According to hybrid DFT (HSE06), interstitial Cr in hafnium zirconate in P-1 (alloy with ordered site occupancies) has a nearest-neighbor Cr-O distance (charge state +4) of 1.79 angstrom, a nearest-neighbor Cr-O distance (charge state +3) of 1.90 angstrom, a nearest-neighbor Cr-O distance (charge state +2) of 1.93 angstrom, a nearest-neighbor Cr-O distance (charge state +1) of 1.97 angstrom, a nearest-neighbor Cr-O distance (charge state 0) of 1.98 angstrom and a nearest-neighbor Cr-O distance (charge state -1) of 2.00 angstrom.

At the hybrid DFT (HSE06) level, Cr on Al's site in YAG (Y3Al5O12) in Ia-3d (on the 16a site with 6 O neighbours at a mean 1.92 Å) shows a nearest-neighbor Cr-O distance (charge state -1) of 2.03 angstrom and a Cr displacement from the ideal lattice site, charge state -1 of 0.00 angstrom.

At the DFT (r2SCAN) level, Cr at the Dy position in cubic dysprosium sesquioxide (8a site, CN = 6 (O), d_avg = 2.28 Å) shows a nearest-neighbor Cr-O distance (charge state +3) of 1.72 angstrom and a Cr displacement from the ideal lattice site, charge state +3 of 0.29 angstrom.